Computed values

GW (G₀W₀@r2SCAN) run on K2Pd3Te4(001) surface (Fmmm), 13.5 Å film finished: calculated smallest direct gap = 1.700 eV